Simulation summary

Within rev-vdW-DF2, the surface reaction HCOOH* → COOH* + H* on the (111) face of iridium at an initial methylcyclopentadienyl (MeCp) coverage of 1.9 nm⁻² (1.61 nm² cell) (remark: this method missed its lab check on clean surfaces' barriers; any barrier to entering the layer is left out) is found to have a transition-state energy relative to the gas-phase reactant of -0.25 eV. Within HSE06 ΔSCF on r2SCAN+rVV10 geometries, a C atom (bonded to H, C and S, and to Ge of the surface; one of 2 alike) of intact adsorbed thiophene on clean Ge(100)-p(2×2) with buckled dimers (coverage 0.78 per nm²) (remark: its lab check passed, but had no case like this) is found to have a C 1s binding energy (referenced to the vacuum level of the adsorbate-free surface, calibrated to one measured line) of 289.49 eV. Within RPBE on rescaled r2SCAN geometries, a free-standing (100) slab, 0.75 nm thick, of AlOs in Pm-3m (5 atomic layers, both faces Al-terminated) is found to have a density of states at the Fermi level of 0.270 states/(eV atom). Within r2SCAN+rVV10, the etch step (*Si)SiCl3 + *Ge-Cl → *Si-*Ge + SiCl4(g), where the two that stay were already bonded before the step (SiCl4 leaving, with a neighbour's Cl; once the site has reacted with 2 Cl2) on (100) surface of Si₀.₅Ge₀.₅ in the 2×1 reconstruction with one Cl at each end of every dimer (at the Si that starts bonded to Cl at 2.05, Cl at 2.05, Cl at 2.06 and Si at 2.46 Å, whose 2.46 Å bond breaks, 1.22 nm² cell) (remark: includes the strain of a crowded layer; its k-points omit Γ, so the gap may be too wide; one random arrangement of the alloy) is found to have a pre-reaction highest occupied energy level of the slab with respect to vacuum of -6.35 eV and a position of the slab's lowest empty level prior to reaction, with the vacuum level set to zero of -4.72 eV.